Computed values

WOF4(g) + HN(CH3)2(g) → WO(N(CH3)2)F3(g) + HF(g); ωB97X-D3(BJ); entropy of activation at 298 K and 1 bar (singlet pathway, from separated reactants): -158.8 J/(mol K); ΔZPVE from the separated reactants to the singlet TS: -1.0 kJ mol⁻¹
monoclinic HfO2, hydrogen in an interstitial position next to lanthanum incorporated on the hafnium sublattice, charge 0, atom: O with 2 Hf at 1.98 to 2.10 Å and 1 La at 2.24 Å, 2.2 Å from the defect; r2SCAN ΔSCF (remark: such values missed their lab check); O 1s core-level shift relative to the same site in the perfect crystal: -0.37 eV; O 1s BE shift referenced to the mean over O sites in the pristine host: -0.62 eV; O 1s initial-state CLS vs. the equivalent site in defect-free bulk: -0.35 eV; screening contribution to the O 1s binding-energy shift with respect to the corresponding site in the pristine crystal: -0.02 eV
GaN with dual cation substitution by Ca (8.33%) and Ti (8.33%) in the layered-hexagonal (h-BN-type) phase, layers held planar, epitaxially strained to the (0001) plane of the wurtzite phase at -2% biaxial strain, single Ga40Ca4Ti4N48 SQS; r2SCAN+rVV10; N effective coordination number: 3.0; d_mean(N), bond length: 1.849 Å
γ-InSe (R3m) with Si on 2% of the In sites (3.4×10²⁰ cm⁻³), bulk layered crystal, periodic array of neutral dopants, site beside 3 Se and 1 In (in its layer's lower half, along z), at the undoped r2SCAN+rVV10 lattice, site symmetry 3m, no spin-orbit coupling; TASK on r2SCAN+rVV10 geometries (remark: the same calculation in HSE06 missed its lab check; another form is close in energy, and other methods may prefer it; the sampled k-points may miss some valleys); electron conductivity effective mass: 0.387 m_0; ωp (unscreened): 1.10 eV
4H-CSi, titanium in an interstitial position, 4H polytype, charge +2, 2 unpaired electrons, no free-carrier scattering, 1e20 defects/cm³, direction-averaged; HSE06 (partly with r2SCAN force constants) + T-matrix and Boltzmann transport (remark: the same calculation in r2SCAN missed its lab check on dopants that give free carriers; the defect's scattering is probably a little low; leaves out scattering by the defect's spin or reorientation; from a small supercell, whose images affect the defect strongly); kL (T = 300 K, boundary scattering length 20 nm): 23.5 W/m·K; kL (T = 300 K, boundary scattering length 100 nm): 50.3 W/m·K; kL (T = 300 K, boundary scattering length 1000 nm): 105 W/m·K
gas-phase silylation reaction RuOF4 + Si2Cl6 → RuO(SiCl3)F3 + SiCl3F; CCSD(T)//ωB97X-D3(BJ) (remark: not checked against measurements; a species has a lower, rearranged form); enthalpy of reaction at 298 K: -245.4 kJ mol⁻¹
α-cristobalite SiO2(101) surface with a single-silanol density of 4.9 nm⁻², reaction O-Ga(NMe2)2* + H → O-Ga(NMe2)(NMeCH2)* + H2 (hydrogen abstraction by a radical; following O-H* + Ga(NMe2)3 → O-Ga(NMe2)2* + HNMe2; the grafted Ga is bonded to one O and one OH of the surface), 1.63 nm² supercell; HSE06-D3(BJ)//r2SCAN+rVV10 (remark: not checked against measurements; includes a rearrangement after desorption); desorption energy of the gaseous product: -0.07 eV
homogeneous gas-phase protolytic reaction between TiCl2F2 and HF producing TiClF3 and HCl; ωB97X-D3(BJ); ΔrS(298 K, 1 bar): -1.6 J/(mol K); zero-point vibrational energy contribution to the heat of reaction: -4.1 kJ mol⁻¹
α-Al2O3, vacancy on the oxygen sublattice next to yttrium incorporated on the aluminum sublattice, charge +1, spin 1/2, about C1 symmetry, nucleus: Al with 5 O at 1.82 to 1.95 Å, with the most spin; r2SCAN on HSE06 geometries; ²⁷Al quadrupolar coupling constant: 3.22 MHz; integrated spin magnetization in the atom's Voronoi volume: 0.242 electrons
initially bare diamond(100), with symmetric dimers (2×1), after adsorbing 1.0 HF per nm², reaction HF(g) → HF(surface, split or whole), 1.01 nm² supercell; rev-vdW-DF2//r2SCAN+rVV10 (remark: r2SCAN+rVV10 missed its lab check on metals; r2SCAN+rVV10's magnetism here may be an artefact); coverage-averaged reaction energy, 0 → this coverage: -3.06 eV
non-crystalline Ga-Zn oxide of metal composition Ga:Zn = 1:5, Zn atom (bonded to 3 O; to 4 O without the defect; 2.43 Å from the defect) at an O vacancy holding two H (charge +2; as one H on metal and a hydroxyl; the missing O was bonded to 4 Zn; nearest metals Zn at 1.9 Å, Zn at 2.0 Å, Zn at 2.4 Å, Zn at 2.7 Å and Zn at 3.5 Å); HSE06 on r2SCAN geometries (remark: such values missed their lab check; a learned potential made the glass); C_Q(⁶⁷Zn): 46.4 MHz
Mg segregated at the Σ9 (114)[1-10] symmetric tilt grain boundary in bcc W, replacing the least crowded tungsten atom, one solute atom for every 0.85 nm²; DFT (r2SCAN) (remark: this method missed its lab check); segregation energy relative to a substitutional site in bulk W (negative = favorable segregation): -1.36 eV
layered hexagonal (held flat) AlN with Be on 8.33% of the cation sites and Hf on 8.33% of the cation sites, stress-free, one quasi-random Al40Be4Hf4N48 cell; DFT (r2SCAN) (remark: not checked against measurements); relative energy (wurtzite phase = 0): 183.3 meV per formula unit
reaction Cu(P(CH3)3)(acac)* → Cu(acac)* + P(CH3)3* on Al-terminated θ-CuAl2(001) precovered with 5.5 CH3 per nm², 1.83 nm² cell, acac: acetylacetonate; harmonic transition-state theory on optB88-vdW//rev-vdW-DF2 (remark: the same calculation in rev-vdW-DF2 missed its lab check on clean surfaces' barriers; the surface itself rearranges; the layer rearranges into a higher form than its reference, and a lower one may exist; it may split as it lands; the saddle has no imaginary mode on a rigid slab; may be too fast, as any rise to the separated fragments isn't counted; further bonds break past the saddle); 200 °C forward rate constant, log10(k/s⁻¹): -5.6; 300 °C forward rate constant, log10(k/s⁻¹): -2.6; 400 °C forward rate constant, log10(k/s⁻¹): -0.5
C vacancy near the interface of nitrided SiO2 on the polar faces of 4H-SiC, 3.8 Å into 4H-SiC from interface 1, Si face (0001) of 4H-SiC against nitrided SiO2; hybrid DFT (HSE06) (remark: one site in one model; shallow levels aren't counted); stable charge state in the p-type limit (EF at the top of the 4H-SiC valence band): 2 e; q at EF = E_CBM (4H-SiC): -2 e
non-crystalline Ga-Zn oxide of metal composition Ga:Zn = 1:1, Ga atom (neighbours O at 1.83, 1.86, 1.86 and 1.87 Å; nearest metal Ga at 2.91 Å; 2.4 Å from the defect) at interstitial H (charge +1; as a hydroxyl; nearest metals Ga at 2.4 Å, Zn at 2.4 Å, Ga at 2.7 Å, Ga at 2.7 Å and Zn at 2.9 Å); DFT (r2SCAN) (remark: such values missed their lab check; a learned potential made the glass; includes a lasting rearrangement of the glass); ⁷¹Ga C_Q: -15.0 MHz; electric field gradient asymmetry parameter: 0.84
Σ7 (111) twist GB in fcc Cu containing Ru, substituted for Cu, areal solute concentration 0.86 atoms/nm²; LAK + Landauer transport (remark: the same calculation in r2SCAN missed its lab check on pure metals' clean boundaries; the solute hardly binds there; the solute's site lies off the boundary plane; the solute changed the boundary's structure; may not be converged); RA_doped − RA_clean: 0.135 fΩ m²; specific resistance: 0.239 fΩ m²; R̄: 21.1 %; Landauer conductance per unit area: 0.8807 ×10¹⁵ S/m²
amorphous phase of In-Ga-Zn-O with 2:3:1 cation stoichiometry, hydroxyl's O at interstitial H (charge +1); LAK on r2SCAN geometries (remark: such values missed their lab check; a learned potential made the glass; some sites aren't minima in HSE06; some sites include a lasting rearrangement of the glass); mean absolute ¹⁷O NQCC (C_Q) of 34 oxygen sites: 5.75 MHz; 34-site minimum of the magnitude of C_Q = eQV_zz/h for O-17: 3.72 MHz; maximum magnitude of the ¹⁷O quadrupolar coupling constant C_Q over 34 sites: 7.44 MHz; spread (1 s.d.) in the absolute value of the nuclear quadrupole coupling constant C_Q of ¹⁷O among 34 sites: 0.73 MHz; size of the quadrupole coupling C_Q of ¹⁷O, mean over the 4 sites where it's bonded to 2 Ga: 6.01 MHz; absolute value of C_Q(¹⁷O), averaged over the 3 sites with 2 In + 1 Zn coordination: 4.55 MHz
CaMgSi2O6 (amorphous), one N2 molecule, at one cell's bottleneck, in a ring of 1 Ca, 1 Mg, 3 Si and 5 O atoms, centred 1.49 Å from the nearest atom of the undisturbed glass, closest contact N to O 2.34 Å, at the transition state; r2SCAN+rVV10 (remark: a learned potential made the glass; bonds of the glass change; a lower path may be missing); highest harmonic vibrational wavenumber of the guest in the rigid glass: 2380 cm-1; 2nd highest harmonic vibrational wavenumber of the guest in the rigid glass: 380 cm-1; guest harm. vib. freq. (3rd highest, glass fixed): 340 cm-1; rigid-host harmonic frequency ω of guest mode 4 (in descending order of frequency): 300 cm-1; rigid-host harmonic frequency ω of guest mode 5 (in descending order of frequency): 240 cm-1
bare InAs(110), etch step (*As)2(*AsCl)InCl → the surface without it + InCl(g) (InCl leaving; once the site has reacted with 1 Cl2), 1.57 nm² cell; r2SCAN+rVV10 (remark: other bonds change too); zero-point energy correction to the reaction energy, products separated: -0.04 eV
hydroxyl-covered anatase TiO2(001) with a terminal OH density of 4.7 × 10¹⁴ cm⁻², I atom (in HI2OTi; bonded to Ti; accepting an H bond from O; one of 2 alike) of the adsorbed product of the step O-TiI3* + H2O → O-TiI2(OH)* + HI (earlier: TiI4 binds at O-H and loses I as HI), θ = 0.78 nm⁻²; HSE06 ΔSCF on r2SCAN+rVV10 geometries (remark: not checked against measurements; the real surface's full reconstruction is left out; the product may have lower forms); core-level I 3d5/2 binding-energy shift (relative to I bonded to Ti in gaseous titanium tetraiodide): -1.59 eV
wurtzite GaN (space group P63mc), Ca on Ga's site next to Sn on Ga's site, charge +1, spin 1/2, about C1 symmetry; PBEsol on HSE06 geometries; N↑ − N↓ summed over all Ca atoms: 0.03 electrons; N↑ − N↓ summed over all Ga atoms: 0.00 electrons; N↑ − N↓ summed over all N atoms: 0.97 electrons; N↑ − N↓ summed over all Sn atoms: 0.00 electrons
α-AlF3(01-12) with a single AlF3 ad-unit, reaction Al* + F* + H2O(g) → Al(OH)* + HF(g) at the added Al atom (originally bonded to 5 F), 1.92 nm² supercell; RPBE//r2SCAN+rVV10 (remark: not checked against measurements); ΔE of ligand uptake: 0.16 eV
fluorinated w-ZnO(10-10), 11.9 F nm⁻², surface O atom (bonded to 2 Zn, and to Ti of the adsorbate; 1.6 Å below the adsorbate-free surface's top heavy atom) beside reacted TiCl4 (split into Cl3Ti (on F, O and Zn) and Cl (on Zn)), θ = 0.75 nm⁻²; PBEsol ΔSCF on r2SCAN+rVV10 geometries (remark: its lab check passed, but had no case like this; the surface is metastable, as it has a lower form; other products may be lower); EB(O 1s) (adsorbate-free surface E_vac = 0, calibrated to one experimental line): 537.80 eV; O 1s binding energy shift relative to the substrate peak: 0.61 eV